Simulation summary

As measured, BaF2 (Fm-3m) has a formation enthalpy of -286.9 kcal/mol (single crystal, 298 K). Calculations on cubic barium difluoride with r2SCAN meta-GGA (remark: doubtful: it includes the strain energy of another functional's geometry) yield an E_f of -4.16 eV per atom.

Calculations on Fe2SnGe [P-6m2, No. 187] with PET-OMat-S (machine-learned potential) yield an E_f of -0.03 eV per atom.

Calculations on Na3Cu2F5 [I4/mmm, No. 139] with DFT (PBEsol) yield an E_f of -1.92 eV per atom.

Calculations on Al2PAs [R3m, No. 160] with PET-OMat-S (machine-learned potential) yield an E_f of -0.55 eV per atom.

With r2SCAN meta-GGA, we obtain for MnFePtNi9 [P4mm, No. 99] (remark: doubtful: it includes the strain energy of another functional's geometry) an E_f of -0.13 eV per atom.

With DFT-LDA, we obtain for silver metaantimonate [P4/mbm, No. 127] an E_f of -1.02 eV per atom.

Calculations on Bi2InSbTe6 [Cm, No. 8] with PET-OMAD-S+D3(BJ) (machine-learned potential) yield an E_f of -0.20 eV per atom.

Calculations on an ultrathin sheet of BiSbN2F2 [C2/c, No. 15] (1L nanosheet) with PBE+D3(BJ) yield an E_f of -0.64 eV per atom.

With DFT (PBEsol), we obtain for Au6CdZrSe6 [R3] an E_f of -0.24 eV per atom.

Calculations on Li3Ag [Fm-3m, No. 225] with PBE+D4 (remark: doubtful: it includes the strain energy of another functional's geometry) yield an E_f of -0.10 eV per atom.

With r2SCAN meta-GGA, we obtain for a sheet of GeSb2Se2Te2 [R3m] (1 layer) (remark: doubtful: it includes the strain energy of another functional's geometry) an E_f of -0.11 eV per atom.

With DFT-LDA, we obtain for CdSnAsP [I212121, No. 24] an E_f of -0.06 eV per atom.

Calculations on a sheet of W2MoS5Se [Cm] (1 layer) with PBE+D3(BJ) yield an E_f of -0.81 eV per atom.

Measurements on HfN (Fm-3m) find a formation enthalpy of -88.2 kcal/mol (B1, 298 K). With DFT-LDA, we obtain for rocksalt hafnium mononitride [Fm-3m, No. 225] an E_f of -2.19 eV per atom.

Calculations on NaBiZrTiO6 [Cm] with TPSS (remark: doubtful: it includes the strain energy of another functional's geometry) yield an E_f of -2.47 eV per atom.

With DFT (PBE), we obtain for HfMoN2 [P-6m2, No. 187] (remark: doubtful: it includes the strain energy of another functional's geometry) an E_f of -1.08 eV per atom.

Experiment gives LaTe (Fm-3m) a formation enthalpy of -279.2 kJ/mol (298 K, Knudsen effusion mass spectrometry). Calculations on rocksalt lanthanum monotelluride with SevenNet-l3i5 (machine-learned potential) yield an E_f of -1.60 eV per atom.

As measured, SnO2 (cassiterite, P42/mnm) has a formation enthalpy of -581 kJ/mol, or -2.01 eV/atom (298 K). Calculations on alpha-PbO2-type stannic oxide with r2SCAN meta-GGA yield an E_f of -1.89 eV per atom.

In the lab, Mo2C (Pbcn) shows a formation enthalpy of -52.3 kJ/mol (orthorhombic, 298 K). Calculations on Mo2C [Pbcn] with BLYP (remark: doubtful: it includes the strain energy of another functional's geometry) yield an E_f of -0.17 eV per atom.

With DFT (PBE), we obtain for GeSiO4 [C2221, No. 20] (remark: doubtful: it includes the strain energy of another functional's geometry) an E_f of -2.08 eV per atom.

Experiment gives MgSiO3 (Pbca) a formation enthalpy of -3.2037 eV/atom (298 K). With DFT-LDA, we obtain for magnesium metasilicate [C2/m, No. 12] (remark: doubtful: it includes the strain energy of another functional's geometry) an E_f of -3.16 eV per atom.

Calculations on Ga2Al2P3As [Pm, No. 6] with PBE+D3 (remark: doubtful: it includes the strain energy of another functional's geometry) yield an E_f of -0.50 eV per atom.

Calculations on CaSc2Te2Se2 [P2/m, No. 10] with PET-OMat-S+D3(BJ) (machine-learned potential) yield an E_f of -1.56 eV per atom.

With PBE+D3(BJ), we obtain for Al2GaB3N3As3 [P-62m, No. 189] an E_f of -0.06 eV per atom.

Calculations on β-NaFeO2-type LISe with MACE-MPA-0+D3(BJ) (machine-learned potential) yield an E_f of -0.89 eV per atom.

Calculations on HfZrTiN3 [Imm2, No. 44] with DFT-LDA (remark: doubtful: it includes the strain energy of another functional's geometry) yield an E_f of -2.36 eV per atom.

Calculations on monoclinic cobalt monogermanide with DFT-LDA (remark: doubtful: it includes the strain energy of another functional's geometry) yield an E_f of -0.21 eV per atom.

As measured, W2B (I4/mcm) has a formation enthalpy of -65.3 kJ/mol (tetragonal C16 CuAl2-type, 298 K). Calculations on W2B [I4/mcm] with PET-MAD-S 1.6 (machine-learned potential) yield an E_f of -0.28 eV per atom.

Calculations on Ta3WC4 [Pm-3m, No. 221] with DFT-LDA (remark: doubtful: it includes the strain energy of another functional's geometry) yield an E_f of -0.46 eV per atom.

Calculations on SrAl2Si2 [P-3m1, No. 164] with PW91 (remark: doubtful: it includes the strain energy of another functional's geometry) yield an E_f of -0.36 eV per atom.

Calculations on CuIn2S4 [Fd-3m, No. 227] with DFT (PBEsol) yield an E_f of -0.45 eV per atom.

Calculations on Sn4GeC3 [P-43m, No. 215] with r2SCAN meta-GGA yield an E_f of 0.76 eV per atom.